DFT results

Compound & Space group & Method & Result \\
\hline
TiMoCo4 & F-43m, #216 & LDA & average DOS within approximately ±0.2 eV of the Fermi level 1.750 states/eV per atom; largest on-site spin moment 0.000 μ_B \\
Na3YCl6 & Fm-3m, #225 & GGA-PBEsol & calculated lowest direct band-gap energy E_dir 3.894 eV \\